## bare (111)-oriented platinum surface, ordered monolayer of the phosphonic acid C12H11O3P (R-PO(OH)2 → RPO3H* + ½ H2, R = biphenyl-4-yl), areal density 3.75 nm⁻², 1-molecule supercell
rev-vdW-DF2 results
remark: this kind of calculation missed its lab check; such changes were mostly too negative
work function shift ΔΦ on coating: -2.03 eV

## gaseous Ta(NtBu)H3, name: (tert-butylimido)trihydridotantalum
G0W0@ωB97X-D3(BJ)//ωB97X-D3(BJ) results
remark: not checked against measurements
vertical ionization energy from occupied level 7 (counted from the HOMO, degenerate levels as one): 14.0 eV
vertical ionization energy from occupied level 8 (counted from the HOMO, degenerate levels as one): 15.3 eV
vertical ionization energy from occupied level 9 (counted from the HOMO, degenerate levels as one): 15.6 eV
vertical ionization energy from occupied level 10 (counted from the HOMO, degenerate levels as one): 17.8 eV
vertical ionization energy from occupied level 11 (counted from the HOMO, degenerate levels as one): 22.4 eV
vertical ionization energy from occupied level 12 (counted from the HOMO, degenerate levels as one): 23.0 eV

## zinc-blende GaAs (F-43m), As on Ga's site next to B on Ga's site, charge +2, Cs symmetry
RPBE at r2SCAN's lattice results
mean B–As distance over 4 neighbors of the defect B atom in a 64-site cell with one k-point: 2.160 Å

## amorphous ZrF4 (a-ZrF4), reaction Zr* + 4 F* + HNMe2(g) → Zr vacancy + ZrF3(NMe2)(g) + HF(g) at a top Zr atom (originally bonded to 6 F), 1.39 nm² slab cell
ωB97M-V//r2SCAN+rVV10 results
remark: r2SCAN+rVV10 missed its lab check on which materials etch; one site of one small amorphous model
overall ΔE per removed atom: 4.12 eV

## hafnon (HfSiO4), Ti-vacancy pair (Ti_Hf–V_O), charge state 0
r2SCAN results
remark: the vacancy's electrons may be shared out unevenly
mean Bader charge per atom for 2 O atoms lying 3.3 Å from the defect center: -1.47 e
Bader atomic charge at a single O site (distance to defect centre: 3.4 Å): -1.48 e
Bader atomic charge at a single Si site (distance to defect centre: 3.5 Å): 3.18 e
mean Bader charge per atom for 2 O atoms lying 3.8 Å from the defect center: -1.49 e
Bader atomic charge at a single Si site (distance to defect centre: 4.0 Å): 3.18 e
Bader atomic charge at a single O site (distance to defect centre: 4.8 Å): -1.47 e

## H3PO4-mediated Si–O bond scission in the SiGe model cluster Si(GeH3)3-OH in water, 3 extra explicit H2O, [etchant] = 1 M, direct route, no adduct
ωB97M-V/SMD//B3LYP-D4 results
remark: this method missed its lab check
Gibbs free energy of association of the separated reactants into the reactant complex at 25 °C: 22.4 kJ/mol
Gibbs free energy of the TS relative to separated reactants, Si-O formation with Si-O cleavage and H transfer, at 25 °C: 67.8 kJ/mol
relative Gibbs energy of the post-reaction complex (25 °C, separated reactants as zero): 10.3 kJ/mol

## beta-Ga2O3 (C2/m), Fe on Ga's site next to Hf on Ga's site, charge +1, spin 5/2, on the Ga site with 6 O at a mean 2.00 Å and the Ga site with 6 O at a mean 2.00 Å, about C1 symmetry, nucleus: O with 3 Ga at 1.87 to 2.09 Å and 1 Fe at 2.05 Å, 2.05 Å from the atom with the most spin
DD-PBE0 on HSE06 geometries results
¹⁷O isotropic hyperfine coupling constant: -10.6 MHz
anisotropic part b of the ¹⁷O hyperfine interaction (A∥ = a_iso + 2b): -2.89 MHz
¹⁷O CQ: -2.54 MHz
Voronoi atomic spin population ρ: 0.089 electrons

## aqueous cleavage of the Si-O bond of Si-OH at a bridgehead of the cage Si(OSiH2O)3SiH (a cluster model of SiO2) by H3PO4, 3 additional explicit water molecules, 1 M etchant, associative mechanism
PBE0-D3(BJ)/SMD//B3LYP-D4 results
remark: this method missed its lab check; the change with temperature is unreliable
log10 of the Eyring rate constant per bond (s⁻¹) at 80 °C and 1 M etchant: 1.5
log10 of the Eyring rate constant per bond (s⁻¹) at 160 °C and 1 M etchant: 1.5

## amorphous In-Ga-Zn oxide (In:Ga:Zn = 1:3:6), Zn atom (neighbours O at 1.93, 1.93, 2.07 and 2.09 Å; nearest metal Zn at 2.71 Å; 3.06 Å from the defect) at interstitial H (charge +1; as a hydroxyl; nearest metals Zn at 2.5 Å, Ga at 2.7 Å, In at 2.8 Å, Zn at 3.0 Å and Zn at 3.1 Å)
LAK ΔSCF on r2SCAN geometries results
remark: not checked against measurements; a learned potential made the glass; without the cell's charged background, about 0.2 eV higher per unit of positive charge
Zn 2p BE shift vs. mean Zn BE of the defect-free film: 0.65 eV

## PF2 on the Al-terminated (100) surface of NiAl
rev-vdW-DF2 results
remark: this method missed its lab check; an adsorbate has partly split
E_f [HF(g)/PH3(g)/H2(g) reference]: -3.34 eV

## bixbyite In2O3, Au-for-In substitution (Au_In), In site, CN = 6 (O), d_avg = 2.18 Å, M = 1 μB (q = +1), 0 μB (q = 0), metastable at q = 0
r2SCAN results
remark: one charge is never the lowest (negative U); the host also self-traps holes; from an extrapolated curve; such barriers missed their lab check, and real ones can be far lower
ΔEb for hole capture, q = 0 (classical, from potential energy curves along the configuration coordinate): 0.01 eV

## Ta (Im-3m, cubic), hafnium impurity atoms dissolved
PBEsol on r2SCAN geometries results
remark: the same calculation in r2SCAN missed its lab check on differences between solutes
equilibrium vacancy-mechanism diffusion activation energy Q, measured from its lowest-energy site: 3.69 eV